Calculated properties

CdSb2 (No. 96) / HSE06 / elastic Debye temperature 181.5 K
TaNi (No. 129) / PBEsol / elastic Debye temperature 343.3 K
Ta2MgO6 (No. 12) / PBEsol / elastic Debye temperature 372.7 K
PbZnLi2O4 (No. 121) / PBEsol / elastic Debye temperature 316.2 K
GaPdRh2 (No. 139) / PBEsol / elastic Debye temperature 348.5 K
Ni4Pd3Cu (No. 166) / MACE-MPA-0 (machine-learned potential) / elastic Debye temperature 385.0 K
Pb3Ge5 (No. 38) / PBEsol / elastic Debye temperature 169.5 K
InPd5 (No. 65) / PBEsol / elastic Debye temperature 291.6 K
PtV5 (No. 65) / r2SCAN / elastic Debye temperature 401.1 K
RbHI2 (No. 140) / PBEsol+D3(BJ) / elastic Debye temperature 110.9 K
LuCaS2 (No. 123) / LDA / elastic Debye temperature 390.5 K
GaZnIr2 (No. 123) / HSE06 / elastic Debye temperature 372.6 K
AlRbCl6 (No. 1) / PBEsol / elastic Debye temperature 112.8 K
SnPdNi2 (No. 123) / PBEsol / elastic Debye temperature 384.1 K
Ru2Ni (No. 164) / PBEsol / elastic Debye temperature 508.5 K
ZrGeO4 (No. 141) / PBEsol / elastic Debye temperature 582.0 K